* TiO2 (anatase, 8 f.u.) with 2 of the Ti sites occupied by Er and 1 of the O sites vacant, most stable arrangement identified, P1 cell fully relaxed at 0 GPa: DFT-PBEsol (remark: not checked against measurements; the anatase cell is probably only metastable) ⟨Er–X⟩ bond length 2.237 Å, shortest bond distance involving erbium 2.126 Å, effective coordination number (ECoN) of Er 6.4, maximum displacement d_max of Er from its ideal site 0.62 Å, ⟨Ti–X⟩ bond length 1.894 Å, shortest bond distance involving titanium 1.731 Å
* polar orthorhombic (Pca21) HfO2 with Er on 6.25% of the cation sites and compensating vacancies on 1.56% of the O sites, (111) film at +2% biaxial strain, one quasi-random Hf30Er2O63 cell: r²SCAN+rVV10 mean interatomic distance from Er to its bonded neighbors 2.262 Å